At the WC level, CaTaNO₂ [No. 99] (remark: doubtful) shows a hole eff. mass (directional harmonic avg.) of 0.573 m₀.
According to GGA-PBEsol, HfSi₅N₈ [No. 216] has a hole eff. mass (directional harmonic avg.) of 1.348 m₀, an arithmetic mean of the Voigt and Reuss shear moduli of 144.4 GPa, a modulus of elasticity (Hill average) of 368.7 GPa, a c11 of 403.2 GPa and a c12 of 210.9 GPa.
At the vdW-DF-cx level, anti-Ruddlesden–Popper Ca₄As₂O [No. 139] shows a hole eff. mass (directional harmonic avg.) of 0.333 m₀.
At the r²SCAN+D3(BJ) level, C₆H₁₃ClN₂ [No. 36] (external pressure of 1 GPa) (remark: doubtful: two programs disagree under rVV10) shows a hole eff. mass (directional harmonic avg.) of 6.391 m₀.
According to r²SCAN+D3(BJ)+SOC, C₇BrF₄N [No. 33] (external pressure of 4 GPa) has a hole eff. mass (directional harmonic avg.) of 1.853 m₀.
At the GGA-PBEsol level, pyrite-type MgTe2 [Pa-3] shows a hole eff. mass (directional harmonic avg.) of 0.595 m₀.
At the GGA-PBEsol level, β-Al2TiO5 [Cmcm] shows a hole eff. mass (directional harmonic avg.) of 1.028 m₀.
According to r²SCAN, silica (SiO₂) [No. 40] (external pressure of 8 GPa) (remark: doubtful) has a hole eff. mass (directional harmonic avg.) of 3.354 m₀.
According to rev-vdW-DF2, calcium selenide (CaSe) [No. 166] has a hole eff. mass (directional harmonic avg.) of 1.002 m₀.
According to rSCAN, MgS₂ [No. 205] has a hole eff. mass (directional harmonic avg.) of 0.996 m₀.
At the vdW-DF3-opt1 level, gamma-nitrogen shows a hole eff. mass (directional harmonic avg.) of 4.579 m₀.
At the WC level, ordered RbTa₀.₅Nb₀.₅O₃ [No. 44] (applied [010]–[100] shear of +2.25%) (remark: doubtful) shows a hole eff. mass (directional harmonic avg.) of 1.615 m₀.
According to optB88-vdW, C₃H₁₂AlN [No. 160] (external pressure of 2 GPa) (remark: doubtful) has a hole eff. mass (directional harmonic avg.) of 3.168 m₀.
According to r²SCAN, Sc₂C₃N₆ [No. 167] (external pressure of 2.5 GPa) (remark: doubtful) has a hole eff. mass (directional harmonic avg.) of 1.575 m₀.
According to r²SCAN+rVV10, SrGe₂I₆ [No. 12] (biaxial ε∥ = -1%, (001) plane) (remark: doubtful) has a hole eff. mass (directional harmonic avg.) of 1.032 m₀.
According to LAK, ordered Ga₀.₆Al₀.₄P₀.₈As₀.₂ [No. 160] has a hole eff. mass (directional harmonic avg.) of 0.295 m₀.
At the TASK level, B1 strontium oxide shows a hole eff. mass (directional harmonic avg.) of 0.921 m₀.
At the r²SCAN-L level, C₆H₆IAs [No. 11] (remark: doubtful) shows a hole eff. mass (directional harmonic avg.) of 3.179 m₀.
According to r²SCAN, Ba₂PbSn₂O₇ [No. 139] (external pressure of 10 GPa) has a hole eff. mass (directional harmonic avg.) of 1.893 m₀.
According to r²SCAN, C5FeSe5 [C2/c] (+2% biaxial strain in the (100) plane, other dimensions held) has a hole eff. mass (directional harmonic avg.) of 1.219 m₀.
According to PBEsol+U, ordered Zr₀.₅Ti₀.₅O₂ [No. 109] has a hole eff. mass (directional harmonic avg.) of 1.995 m₀.
At the GFN1-xTB (tight binding) level, GeSi₅ [No. 21] ((001) biaxial strain, ε∥ = +3%, ε⊥ = 0) shows a hole eff. mass (directional harmonic avg.) of 0.363 m₀, an E(ε) − E(0) of 20.53 meV atom⁻¹ and a mean in-plane stress σ∥ (positive = tensile) of 4.412 GPa.
At the r²SCAN+D3(BJ) level, C₇H₅NO₅ [No. 2] ((100) biaxial strain, ε∥ = +1.6%, ε⊥ = 0) shows a hole eff. mass (directional harmonic avg.) of 3.222 m₀.
According to r²SCAN, ordered GeSe₀.₅Te₀.₅ [No. 8] (remark: doubtful) has a hole eff. mass (directional harmonic avg.) of 0.224 m₀.